Computed values

Calculations on amorphous Ge$_{48}$Te$_{13}$Se$_{39}$ with r2SCAN with HSE06's shift (remark: a learned potential made the glass) yield a n (λ = 1550 nm) of 3.867.